First-principles data

Q: What does LAK give for Bi_Sn (next to 4 S and 2 Te) in S₃Sn₂Te (Ima2, No. 46) (12.5% Bi)?
A: The mean density of states in a window of roughly ±0.4 eV centred on E_F is 0.162 states/eV per atom.

Task: estimate the r²SCAN result for Sn_In in Al₂In₃N₆Sc (P31m, No. 157) (1 in 9).
Answer: cell parameter a 5.874 Å, c 5.463 Å, ⟨d⟩ from the doped site to its 4 NNs 2.075 Å and change in cell volume per atom 0.486 %

Q: What does PBEsol+D3 give for Al₂As₃Ga₄P₃ (P1, No. 1) (remark: doubtful: it includes the strain energy of another functional's geometry)?
A: The ΔE_mix vs. R3m Al₂PAs and R3m Ga₂PAs is 2.767 meV atom⁻¹.

Q: What does PET-OMat-S (machine-learned potential) give for Br substituting for S (site 2 of 4) in W3MoS4Te4 (Pm) (1 in 8) (remark: doubtful: it includes the strain energy of another functional's geometry)?
A: The substitutional energy is 0.77 eV.

Q: What does PBE0@PBE give for a (111)-oriented film of GeMg₂ (about 11 Å thick, with Be for the outermost Mg)?
A: The computed minimum direct band gap is 1.700 eV.

Task: estimate the r²SCAN result for neutral V_S in niningerite (MgS) (54-atom cell).
Answer: average outward relaxation of the first-neighbor shell around the defect -0.070 Å and displacement d_max of the most displaced host atom 0.070 Å

Task: estimate the optB88-vdW result for the (110) surface of MnFeNi2 (Pmmm) (8.3 Å film).
Answer: computed band gap 0.00 eV

Q: What does r²SCAN give for Co₃Fe₆Ni₂Pd (Cmmm, No. 65)?
A: The mean density of states in a window of roughly ±0.4 eV centred on E_F is 0.764 states/eV per atom, the spin polarisation near the Fermi level is -65.94 % and the maximum site-projected spin moment is 2.957 Bohr magnetons.

Q: What does GGA-PBE give for neutral Hf_Ti in HfN₃Ti₂ (Immm, No. 71) (30-atom cell)?
A: The mean density of states in a window of roughly ±0.4 eV centred on E_F is 0.408 states/eV per atom.

Task: estimate the HSE06@PBE result for the (100) surface of t-HfO₂ (3.5 Å film).
Answer: ionisation energy 7.30 eV

Task: estimate the GGA-PBE result for the (001) surface of Ag₂Pd (Immm, No. 71) (4.3 Å film).
Answer: total density of states (TDOS) at E_F 0.372 states/eV per atom

Task: estimate the DFT-LDA result for SrFe2As2 (I4/mmm) (remark: doubtful: it includes the strain energy of another functional's geometry).
Answer: E_form -0.66 eV per atom